DFT results

Compound; Symmetry; Theory; Result; lab value
NbVFe4 intermetallic; F-43m, #216; r2SCAN+SOC; spin-only saturation magnetization μ₀M_s 0.81 T; -
Sc5CoRu4 intermetallic; P4/mmm, #123; r2SCAN; mean atomic volume 16.1 Å^3/atom; -
SrZn intermetallic; Pm-3m, #221; r2SCAN; "L* (CIELAB colour) 83; CIE 1976 a* coordinate 0.00; CIELAB yellow-blue coordinate b* -1; C*_ab 1"; -
ZnGa5Bi; P4/mmm; r2SCAN; ρ × λ (worst axis) 9.68 ×10⁻¹⁶ Ω m²; -
LaRuIn intermetallic; C2/m, #12; r2SCAN; "ε_1 at 633 nm 4.4; imaginary permittivity ε″ at 633 nm 18"; -
C16H8I2N2O2; P21/c; r2SCAN+SOC; "valence-band spin-splitting energy 0.00 meV; linear-in-k valence-band spin-splitting parameter 0.00 eV Å; spin splitting of the conduction band 0.00 meV; spin-splitting coefficient α for conduction electrons 0.00 eV Å"; -
SrScMgPt2 intermetallic; I-4m2, #119; r2SCAN; "4d-projected local density of states at the Fermi level per eV per strontium atom 0.32; 3d-projected local density of states at the Fermi level per eV per scandium atom 0.69; 5d-projected local density of states at the Fermi level per eV per platinum atom 0.10"; -
Sc6SbS4; Cmcm; r2SCAN; "3p-projected electron count per S site in the occupied bands 4.7; centre of gravity of the occupied S 3p states with respect to the Fermi energy -5.67 eV"; -
CaSc3S4; Cmmm; r2SCAN; "L* (CIELAB colour) 69; CIE 1976 a* coordinate 15; CIELAB yellow-blue coordinate b* 74; C*_ab 75"; -
Ce(AsO4)F; Pnma, #62; r2SCAN; "distance to the convex hull 0.0 meV/atom; atomisation energy per atom 5.31 eV/atom; crystal density 4.80 g/cm³"; -
V4NiGa intermetallic; Cmmm, #65; r2SCAN; "L* (CIELAB colour) 78; CIE 1976 a* coordinate 2; CIELAB yellow-blue coordinate b* 0.00; C*_ab 2"; -
Cu5Ga3 intermetallic; Cmcm, #63; r2SCAN; "unscreened plasma energy of the conduction electrons 7.02 eV; minimum unscreened plasma energy over polarizations 6.21 eV; energy of the lowest-lying plasmon 14.41 eV; quasi-static Q_LSPR (−ε_1/ε_2) at 633 nm 0.62; solar-weighted absorptance of an optically thick sample 27 %; daylight transmission at 10 nm thickness 18 %"; -
Zr2FeRu5B2 (zirconium iron ruthenium boride); P4/mbm, #127; r2SCAN; bulk modulus B_0 247 GPa; -
Sm6US12 (samarium uranium sulfide); R-3, #148; r2SCAN+rVV10; ΔE_f -2.16 eV/atom; -
Nb2Te3O11; P21212, #18; HSE06; "computed minimum vertical gap between the valence and conduction bands 3.88 eV; computed E_gap with SO coupling 3.86 eV; computed lowest direct energy gap with spin–orbit effects 3.87 eV"; -
ZrO2 (zirconium oxide); Pca21, #29; GW (G0W0 from r2SCAN); computed energy gap 5.82 eV; ZrO2 (phase not stated): band gap = 5.8 eV